TiSiC2 (P63mc) by HSE06 → calculated band gap E_g 1.70 eV
Zn3CdSTe3 (Cm) by r²SCAN → orientationally averaged electronic relative permittivity ε_r,∞ 7.333, long-wavelength index of refraction (isotropic average) 2.708
chalcopyrite magnesium germanium diphosphide by MS0 → heat of formation -0.41 eV atom⁻¹
Al3CoTi2 (R-3m), at p = 4 GPa by SevenNet-l3i5 (machine-learned potential) (remark: without LO-TO splitting) → ω_max(Γ) 616 cm⁻¹
V3InO6 (R3) by r²SCAN → magnetic moment 0.60 μB/atom
SbP3O4F4 (P1), using the SbAs3O4F4 cell parameters by rVV10 (remark: without LO-TO splitting) → ω_max(Γ) 865 cm⁻¹
RaAuTeF (P4/nmm) by r²SCAN → directional harmonic mean hole mass ⟨1/m_h*⟩⁻¹ 0.405 m₀
ScRbO2 (I-42d), at p = 3 GPa by PBEsol (remark: without LO-TO splitting) → ω_max(Γ) 740 cm⁻¹